DFT results

Compound, Space group, Case, Functional, Remark, Result
HfZrTa3NbC6, Cm, "+2.25% uniaxial strain along [001], other dimensions held", optB88-vdW, -, density of states within about 0.4 eV of the Fermi level 0.308 states/eV per atom
GeSb2Se2Te2, "I-4m2, No. 119", -, PET-OMAD-S (machine-learned potential), without LO-TO splitting, highest zone-center phonon 134 cm-1
Ag2PbHfO4, "P-3m1, No. 164", -, DFT-PBEsol, -, volume 16.0 Å³/atom
MgHfO3, "I4/mcm, No. 140", -, DFT-PBE, -, density 6.719 g/cm³; mean distance to the nearest neighbour 2.107 Å; lattice constant a 5.574 Å; lattice constant c 7.978 Å; mean distance from the Hf site to its 6 nearest neighbours 2.059 Å
ordered Zr0.5Ti0.5PdSi2, "Pm, No. 6", -1% (100) biaxial strain, PET-OMAD-S (machine-learned potential), -, volume 15.3 Å³/atom
LiTa3O8, Pmmn, -, DFT-PBE, -, calculated smallest direct gap 3.142 eV
ordered W0.5Mo0.5S2, -, two-dimensional crystal, PET-OMat-S (machine-learned potential), without LO-TO splitting, highest zone-center phonon 448 cm-1
Ba3ZrHf2O9, "P4/mmm, No. 123", -, DFT-PBE, doubtful, hole mass (harmonic mean over directions) 1.140 m_e
ordered W0.5Mo0.5SSe, "P3m1, No. 156", -1% (0001) biaxial strain, GFN1-xTB (tight binding), -, "hole mass (harmonic mean over directions) 0.703 m_e; energy relative to the unstrained cell 2.168 meV/atom; mean in-plane stress, positive in tension -1.974 GPa"
AuVCGe, "R3m, No. 160", -, PET-OMat-S (machine-learned potential), -, formation energy 0.87 eV/atom
ordered Bi2Te1.5Se1.5, -, "two-dimensional crystal, +1.5% in-plane biaxial strain", RPBE, -, electron effective mass 0.10 m_e
CoCu, "P-6m2, No. 187", "+2.25% biaxial strain parallel to (10-10), zero out-of-plane strain", DFT-r2SCAN, -, density of states within about 0.2 eV of the Fermi level 0.513 states/eV per atom; mean Fermi velocity 5.373 10⁵ m/s; spin polarisation near the Fermi level -44.24 %; largest spin moment on one atom 1.904 μB
ordered CuIn0.5Al0.5O2, "P2/m, No. 10", -, SevenNet-0+D3(BJ) (machine-learned potential), -, volume 11.9 Å³/atom
Ta2NbP3, P-6, -, DFT-PBE, -, density 8.393 g/cm³; mean distance to the nearest neighbour 2.440 Å; lattice constant a 6.214 Å; lattice constant c 3.240 Å; mean distance from the P site to its 5 nearest neighbours 2.495 Å
ordered AlP0.5As0.5, "R3m, No. 160", -, HSE03, -, calculated band gap 1.88 eV
Fe2CoNi9, Cmmm, -, MACE-MPA-0 (machine-learned potential), -, lowest optical phonon at the zone centre (negative if imaginary) 115.4 cm⁻¹